Task: estimate the RPBE + transition-state theory with r²SCAN vibrations result for Al5Mo [R-3c] (0.2 at.% excess Al) (remark: the same calculation in r2SCAN missed its lab check on diffusion in compounds; a lower path may exist).
Answer: Arrhenius activation energy at 300 °C of the net-transport (not tracer) diffusivity of whole formula units (along c) 4.32 eV, log10 of the net-transport (not tracer) diffusivity of whole formula units in cm²/s at 100 °C (along c) -59.8, log10 of the net-transport (not tracer) diffusivity of whole formula units in cm²/s at 300 °C (along c) -39.5 and log10 of the net-transport (not tracer) diffusivity of whole formula units in cm²/s at 400 °C (along c) -33.8

Task: estimate the HSE06 + Boltzmann transport with a constant relaxation time result for tetragonal SrNi2As2 [I4/mmm, tetragonal] (r2SCAN-optimized geometry) (remark: the same calculation in r2SCAN missed its lab check on Hall coefficients for a constant mean free path; so anisotropic that a polycrystal's value can lie far from the mean).
Answer: ordinary weak-field Hall coefficient at 295 K (negative if electron-like) (field along a) 0.970 ×10⁻¹⁰ m³/C, ordinary weak-field Hall coefficient at 295 K (negative if electron-like) (field along c) -1.19 ×10⁻¹⁰ m³/C and ordinary weak-field Hall coefficient at 295 K (negative if electron-like) (averaged over directions) 0.251 ×10⁻¹⁰ m³/C

Q: What does HSE06 on r²SCAN geometries give for an In atom (bonded to 5 O and 1 H; to 5 O without the defect; 1.79 Å from the defect) at interstitial H (charge -1; as H on metal; nearest metals Ga at 1.7 Å, In at 1.8 Å, Zn at 2.7 Å, In at 3.2 Å and In at 3.3 Å) in a-InGaZnO (In:Ga:Zn = 3:1:1) (remark: such values missed their lab check, which had only other elements; a learned potential made the glass; usually not the lowest form at this charge)?
A: The quadrupole coupling C_Q of ¹¹⁵In is -278 MHz.

Q: What does transition-state theory on ωB97M-V//r²SCAN+rVV10 with a CCSD(T) cluster correction give for the reaction AsH3(g) + H* → AsH2* + H2(g) (exchange with a surface group; the two bonds swap partners) at a surface Si atom on Si(001)-2x1:H (periodic surface cell, 2.36 nm²) (remark: not checked against measurements)?
A: The log10 of the rate of crossing the barrier in s⁻¹ (from the gas at 1 Torr, per free site, 400 °C) is -13.3, the log10 of the rate of crossing the barrier in s⁻¹ (from the gas at 1 Torr, per free site, 600 °C) is -9.5, the log10 of the rate of crossing the barrier in s⁻¹ (from the gas at 1 Torr, per free site, 800 °C) is -7.1, the log10 of the rate of crossing the barrier in s⁻¹ (from the gas at 1 Torr, per free site, 1000 °C) is -5.4, the log10 of the rate constant of crossing the barrier in s⁻¹ (from the adsorbed state, 400 °C) is -5.5 and the log10 of the rate constant of crossing the barrier in s⁻¹ (from the adsorbed state, 600 °C) is -1.4.

Task: estimate the r2SCAN result for Sn at the bcc Mo Σ17 (530)[001] symmetric tilt grain boundary (Mo-site substitution, d = 3.0 Å from the GB plane, GB area per solute 0.87 nm²) (remark: this method missed its lab check).
Answer: segregation energy from a substitutional site in bulk Mo (negative if bound) -0.60 eV

Task: estimate the DD-r²SCAN result for an iron dopant on a silicon site in sinoite (Si2N2O) (global-minimum configuration found for each charge state) (remark: the supercell may bias an open shell's anisotropy; not checked against measurements).
Answer: lowest principal value of the elastic dipole (positive if it expands the crystal) (charge -1, Fermi level at the valence band top) 7.3 eV, middle principal value of the elastic dipole (positive if it expands the crystal) (charge -1, Fermi level at the valence band top) 11.3 eV and highest principal value of the elastic dipole (positive if it expands the crystal) (charge -1, Fermi level at the valence band top) 14.4 eV

Task: estimate the LDA result for a (111) superlattice composed of the perovskites SrTiO3 and CaZrO3 (3 and 1 cation planes in turn, stress-free, space group R3, pseudocubic axes a ≤ b ≤ c) (remark: not checked against measurements; the cell is polar, so this may be a frozen ferroelectric's response; omits the quantum motion that keeps real SrTiO3 non-polar).
Answer: ionic polarization from formal charges 21.6 μC/cm²

Q: What does PBEsol + harmonic transition-state theory on rescaled r²SCAN geometries and vibrations give for boron interstitial migration in hexagonal Ru [P63/mmc, hexagonal] (along the slowest direction, in the (001) plane) (remark: the same calculation in r2SCAN missed its lab check on diffusivities)?
A: The log10 of the diffusivity in m²/s (100 °C) is -33.7, the log10 of the diffusivity in m²/s (400 °C) is -21.1, the log10 of the diffusivity in m²/s (800 °C) is -15.2, the activation energy of diffusion (Arrhenius slope at 400 °C) is 2.10 eV and the log10 of the diffusion prefactor D0 in m²/s (400 °C) is -5.4.

Task: estimate the r2SCAN result for a zirconium dopant on an aluminum site in AlN (net charge +1 e) (remark: such values missed their lab check, which had only other elements).
Answer: initial-state Al 2p binding-energy shift from the perfect crystal (mean over 3 atoms 3.1 Å from the defect's centre) 0.56 eV, initial-state Al 2p binding-energy shift from the perfect crystal (mean over 7 atoms 3.2 Å from the defect's centre) 0.50 eV and initial-state Al 2p binding-energy shift from the perfect crystal (one atom 4.9 Å from the defect's centre) 0.61 eV

Q: What does r2SCAN give for 3C-SiC (F-43m) with Ge on 3.7% of the C sites (1.8×10²¹ cm⁻³) (periodic array of neutral dopants, at the undoped r2SCAN lattice, no spin-orbit coupling) (remark: not checked against measurements; the valence band edge is ill-defined)?
A: The computed mean energy of the Ge p level in the gap (above the valence band edge) is 0.37 eV, the computed bottom of the Ge p level in the gap (above the valence band edge) is -0.32 eV, the computed top of the Ge p level in the gap (above the valence band edge) is 0.80 eV, the filling of the Ge p level in the gap is 100 % and the share on Ge of the Ge p level in the gap is 27 %.

Task: estimate the transition-state theory on rev-vdW-DF2//r²SCAN+rVV10 result for the reaction O-H* + MoCl5 → O-MoCl4* + HCl at a full inhibitor layer of acetic acid (bound by AcOH + OH* → C2H3O2* + H2O; 6.7 per nm²), less one molecule per cell, on a-HfO2 (6.7 OH/nm²) (surface cell area 1.19 nm², p = 10 Pa) (remark: not checked against measurements; a surface atom is drawn up, over an unknown barrier; from a constrained structure, not a true saddle; one patch of a glass that a learned potential made; with estimated vibrations).
Answer: Arrhenius activation energy of the reaction from the adsorbed state (400 °C) 2.94 eV, log10 of the rate constant of the reaction from the adsorbed state in s⁻¹ (400 °C) -8.8 and log10 of the reaction probability per collision (400 °C) -19.3

Task: estimate the HSE06 on r²SCAN geometries result for P-4m2 Si3Ge with 3.8×10²⁰ Sb atoms/cm³ occupying 3.12% of the Ge positions (ordered alloy, periodic dopants in charge state q = 0, undoped lattice parameters from r2SCAN, w/o SOC) (remark: not checked against measurements; the sampled k-points may miss some valleys).
Answer: Fermi level above the conduction band edge (undoped host with as many electrons in jellium) 0.301 eV

Q: What does r²SCAN+rVV10 give for a Si atom (in Cl2HSi; bonded to H and 2 Cl, and to O of the surface) of reacted SiHCl3 (split into Cl2H2OSi (with OH from the slab, with no bond to the surface) and Cl (on Al)) on a-Al2O3 (7.2 OH/nm²) (0.90 nm⁻² coverage) (remark: one small patch, and a learned potential made the glass; the surface is metastable, as it has a lower form; other products may be lower)?
A: The bond length Si-H is 1.46 Å, the shortest bond length Si-Cl is 2.03 Å, the longest bond length Si-Cl is 2.08 Å, the bond length Si-O (to the surface) is 1.63 Å and the height above the adsorbate-free surface's top heavy atom is 0.4 Å.

Q: What does DD-r²SCAN give for F on O's site next to a vacancy of O in monoclinic ZrO2 [P21/c] (in its lowest form at each charge) (remark: the supercell may bias an open shell's anisotropy; not checked against measurements)?
A: The lowest principal value of the elastic dipole (positive if it expands the crystal) (charge 0) is -2.6 eV, the middle principal value of the elastic dipole (positive if it expands the crystal) (charge 0) is -0.1 eV and the highest principal value of the elastic dipole (positive if it expands the crystal) (charge 0) is 5.1 eV.

Q: What does r2SCAN give for F at a vacancy trap site in cubic Rh [Fm-3m, cubic] (F at a site neighboring 9 Rh)?
A: The shortest F-Rh distance is 2.35 Å and the distance of F from the nearest ideal Rh site (a vacated one) is 0.49 Å.

Q: What does DD-RSH-CAM give for a fluorine dopant on an oxygen site in rhombohedral ZnInGaO4 [R3m, rhombohedral] (Wyckoff 3a site, coordinated by 1 Ga and 3 Zn, mean neighbour distance 1.98 Å) (remark: a further charge may be stable; this method missed its lab check)?
A: The highest stable charge is 1 e and the lowest stable charge is 0.00 e.

Q: What does r²SCAN+rVV10//rev-vdW-DF2 give for BN* dissociation to B* and N* on the Si-terminated NbSi2(10-12) surface (remark: not checked against measurements; the surface itself rearranges)?
A: The reaction energy (each species adsorbed separately) is -0.04 eV.

Task: estimate the r²SCAN+rVV10 result for the etch step (*Si)2(*SiCl)GeCl + H(g) → (*Si)2GeHCl + *SiCl• (H• breaking the Ge-Si dimer bond, from the Ge side) on Si0.5Ge0.5(100)-2×1 capped with one Cl per dimer atom (site with one Ge atom initially bonded to one Cl (2.16 Å) and three Si (2.40, 2.41, 2.46 Å), 1.22 nm² surface cell) (remark: not checked against measurements; one random arrangement of the alloy; other bonds change too).
Answer: reaction energy (from the separated reactants to the product) -1.56 eV

Task: estimate the r²SCAN+rVV10 result for the reaction Bi (adatom) + Si (top layer) → Bi (top layer) + Si (adatom) (incorporation of an adatom) on adsorbate-free Si(001)-(2×1) strained biaxially by +1.5% in the surface plane (periodic surface cell, 2.44 nm²) (remark: not checked against measurements; includes a change in the dimers' buckling and spins; includes a rearrangement of the surface).
Answer: incorporation energy (negative if favourable) -0.16 eV

Task: estimate the PBE0-D3(BJ) result for the gas-phase reaction GeCl3(NHiPr) → GeHCl3 + HN=CMe2.
Answer: magnitude of the transition state's imaginary frequency 660 cm-1, C-H distance in the transition state (breaking bond) 1.827 Å, Ge-N distance in the transition state (breaking bond) 1.946 Å and Ge-H distance in the transition state (forming bond) 1.668 Å

Q: What does r²SCAN+rVV10 give for Sc in place of Ga paired with a vacancy of N at the 180° domain wall on (10-10) in wurtzite GaN (the zigzag inversion boundary IDB*, charge +1, defect at (0.333, 0.667, 0) and (-0.333, 0.333, 0) of the non-polar parent's cell, one defect per 99 Å² of wall) (remark: not checked against measurements; uncorrected for its images' field, which can attract the wall)?
A: The binding energy to the wall (positive if they attract) is 0.413 eV and the size of its energy difference between the two domains is 0.000 eV.

Q: What does transition-state theory on optB88-vdW//r²SCAN+rVV10 give for the reaction O-H* + RuCp2 → O-Ru(C5H5)* + CpH (RuCp2 = bis(cyclopentadienyl)ruthenium) on a-SiO2 (4.1 OH/nm²) (surface cell area 1.45 nm², p = 10 Pa) (remark: r2SCAN+rVV10 missed its lab check on sticking probabilities; includes a surface proton's move; one patch of a glass that a learned potential made; the adsorbed and transition states count from slightly different forms of the surface; the reference surface relaxed to a lower form; the slab has a lower form)?
A: The log10 of the net rate per site in s⁻¹, ignoring competing reactions (150 °C) is -10.5, the log10 of the net rate per site in s⁻¹, ignoring competing reactions (250 °C) is -7.4, the log10 of the net rate per site in s⁻¹, ignoring competing reactions (350 °C) is -5.5 and the log10 of the net rate per site in s⁻¹, ignoring competing reactions (450 °C) is -4.2.

Task: estimate the r²SCAN+rVV10 result for acetylacetone (enol) adsorbed on TiN(111), with a full layer of O in the places of the next N (adsorbed without dissociation, 1.08/nm²) (remark: not checked against measurements; an idealized termination; at best metastable, as a reacted form is lower in r2SCAN+rVV10; a bond of the surface opens).
Answer: adsorption energy (negative if bound) -1.08 eV

Q: What does RPBE give for a carbon interstitial defect in MnP-type NiSi (lowest-energy state along the hop path) (remark: a rival form or path lies close; not checked against measurements)?
A: The lowest principal value of the elastic dipole (positive if it expands the crystal) is 2.7 eV, the middle principal value of the elastic dipole (positive if it expands the crystal) is 7.3 eV and the highest principal value of the elastic dipole (positive if it expands the crystal) is 17.6 eV.